Computed values

crystal; space group; system; method; remark; result
HfSiO4; I41/amd; Ti on Hf's site next to a vacancy of O, in its lowest form at each charge; r²SCAN; not checked against measurements; "relaxation volume ΔV_rel of the 0 charge state -9.2 Å3; slope of the defect formation energy versus biaxial strain in the (001) plane (tensile positive) for charge state 0 166 meV/%; dE_f/dε for uniaxial stress ∥ [100] (ε > 0 in tension, q = 0, min. over orientations) 69 meV/%; strain sensitivity of the defect formation energy under [100] uniaxial tensile stress, signed maximum over orientations (q = 0) 89 meV/%"
amorphous InGaZnO4 surface model (OH coverage = 6.9 nm⁻²); -; "band of the C-C stretch of CH3 bonded to C (mixed with the rock of CH3 bonded to C; antisymmetric N-C stretch of CH2 bonded to C and N; the higher in wavenumber of 2 such; one mode per cell) at the reacting site before the step O-H* + O-SiH2(NEt2)* → (O)2SiH2* + HNEt2 (earlier: SiH2(NEt2)2 binds at O-H and loses NEt2 as HNEt2), lateral cell size 1.2 nm²"; r2SCAN+rVV10; "not checked against measurements; one small patch, and a learned potential made the glass"; IR band intensity per simulation cell (electric field along the surface normal) 2.0 km/mol
hydroxylated monoclinic ZrO2 (001) surface with 7.5 bridging OH/nm², after uptake of 3.7 HCl/nm²; -; lateral cell area of 1.07 nm²; r2SCAN+rVV10; -; back-bond scission count per cell 0
gas-phase ion-pair formation e⁻ + Ni(OH)(dmamp) → Ni(OH)⁻ + dmamp⁺ (rearranged) + e⁻; -; dmamp: 1-dimethylamino-2-methyl-2-propoxo; B2GP-PLYP-D3(BJ)//ωB97X-D3(BJ); "not checked against measurements; a ground state's spin is unsure"; thermochemical threshold E_th(0 K) 8.41 eV
nickel monoaluminide; Pm-3m; randomly distributed Sn_Al substitutional defects, concentration 50% on the aluminum sublattice, 25.0 per 100 sites overall; GGA-PBEsol; "the lattice partly rebuilt itself on relaxing; a cell changed shape, which a film might not allow"; "closest Al···Al contact 2.66 angstrom; minimum Al–Sn nearest-neighbor distance 2.67 angstrom; minimum Al–Ni nearest-neighbor distance 2.33 angstrom; closest Sn···Sn contact 2.86 angstrom; minimum Sn–Ni nearest-neighbor distance 2.44 angstrom; closest Ni···Ni contact 2.46 angstrom"
Si–Cl bond rupture by F⁻(aq) in the post-halogen-etch silicon model cluster Si(SiH3)3–Cl; -; 2 extra explicit H2O, [etchant] = 1 M, associative pathway; r2SCAN-D4/SMD//B3LYP-D4; "this method missed its lab check; no saddle was found, so a constrained structure stands in for it"; Gibbs free energy of TS2 (Si–Cl bond cleavage) relative to the separated reactants at 25 °C -31.2 kJ mol⁻¹
gaseous SnMe(NMe2)2; -; name: bis(dimethylamido)(methyl)tin; binary-encounter-Bethe (BEB) theory on G0W0 levels//ωB97X-D3(BJ); not checked against measurements; "electron-impact TICS at 8 eV 0.197 Å²; electron-impact TICS at 10 eV 1.10 Å²; electron-impact TICS at 12 eV 2.36 Å²; electron-impact TICS at 15 eV 4.94 Å²; electron-impact TICS at 20 eV 10.7 Å²; electron-impact TICS at 30 eV 18.7 Å²"
wurtzite GaN; P63mc; Mg on Ga's site next to S on N's site, in its lowest form at each charge; DD-r2SCAN; not checked against measurements; "minimum principal component of the elastic dipole tensor for q = 0 (positive = expansive) 15.5 eV; intermediate principal elastic dipole component, charge 0 (sign convention: positive = expansive) 19.9 eV; largest principal value of the elastic dipole tensor in charge state 0 (positive for lattice expansion) 19.9 eV"
InBrF2···BBr2F product complex formed by gas-phase ligand exchange between InF3 and BBr3; -; total electron spin 0; PW6B95-D3(BJ)//ωB97X-D3(BJ); not checked against measurements; enthalpy relative to the separated reactants at 298 K -225.4 kJ mol⁻¹
La2O3(0001) (hexagonal, hydroxylated, 10.0 OH/nm²); -; "Cl atom (bonded to La of the surface; accepting 4 H bonds from O) of reacted SiCl4 (split into Cl3Si (on O) and Cl (on La)), θ = 0.83 nm⁻²"; r2SCAN ΔSCF on r2SCAN+rVV10 geometries; "its lab check passed, but had no case like this; one of several forms of this termination; the surface is metastable, as it has a lower form; other products may be lower; a little less sure, as it converged slowly"; Cl 2p3/2 BE (vs. E_vac of the adsorbate-free surface, one-point calibration to experiment) 201.06 eV
gaseous GeOBr2; -; name: dibromooxogermanium; binary-encounter-Bethe (BEB) theory on G0W0 levels//ωB97X-D3(BJ); not checked against measurements; "electron-impact TICS at 100 eV 12.0 Å²; electron-impact TICS at 200 eV 9.24 Å²; electron-impact TICS at 500 eV 5.30 Å²; electron-impact TICS at 1000 eV 3.18 Å²"
amorphous Ga-Zn oxide (Ga:Zn = 1:2); -; Zn atom (bonded to 5 O at 1.94 to 2.43 Å), defect-free, quenched sample 6; LAK on r2SCAN geometries; "such values missed their lab check; a learned potential made the glass"; electric quadrupole interaction constant C_Q(⁶⁷Zn) 15.8 MHz
amorphous indium gallium zinc oxide with an atomic ratio of In:Ga:Zn = 1:4:1; -; Ga atom (bonded to 4 O at 1.85 to 1.88 Å), defect-free quenched configuration #3; LAK on r2SCAN geometries; "such values missed their lab check; a learned potential made the glass"; NQCC C_Q for Ga-71 13.7 MHz
wurtzite Al0.67Sc0.33N(0001) capacitor with short-circuited Mo(110) electrodes; -; 8 cation planes thick, ordered alloy with zigzag chains of the rarer cation, bcc Mo strained to fit the film, abrupt single-domain model, with W in place of the metal of the electrode's first plane at its top interface, polarized toward the top interface; TASK on r2SCAN+rVV10 geometries; the same calculation in HSE06 missed its lab check; "electron barrier height for polarization directed away from the interface 1.43 eV; electron barrier height for polarization directed toward the interface 1.87 eV; Φ_p (P pointing away from the interface) 2.57 eV; E_F − E_V at the interface that the polarisation points towards 2.12 eV"
GaN in the NaCl (B1) structure containing 12.5% lithium and 25% titanium on the metal sites; -; zero pressure, one Ga30Ti12Li6N48 SQS; GGA-PBEsol; the same calculation in r2SCAN+rVV10 missed its lab check; relative energy with respect to the wurtzite phase 328.0 meV per formula unit
initially bare amorphous Al2O3, after replacing 7.2 O per nm² by S; -; 1.11 nm² cell; r2SCAN+rVV10; "a rebuilt layer, which a real surface needn't reach; one patch of a glass that a learned potential made"; change in vacuum level on surface modification, aligned to the potential in the slab interior 1.08 eV